First-principles data

Task: estimate the DFT-r2SCAN result for Cd3 Mg2 S3 Te2 (space group R3m).
Answer: calculated minimum direct band gap 0.636 eV

Q: What does r²SCAN+D3(BJ) give for Mg5 Rh6 Sn1 (space group Cmmm)?
A: The density of electronic states g(E) within roughly 0.4 eV on either side of the Fermi level is 0.420 states/eV per atom.

Task: estimate the DFT-HSE06 result for Ga1 La2 N3(001) (space group C2/c) (film thickness 11.9 Å).
Answer: calculated minimum direct band gap 2.573 eV

Task: estimate the DFT (LDA) result for a neutral V vacancy (site 1 of 2) in V5RhSi2 (space group P-4m2) (32-atom cell, from the pure elements) (remark: doubtful: it includes the strain energy of another functional's geometry).
Answer: E_f 2.6 eV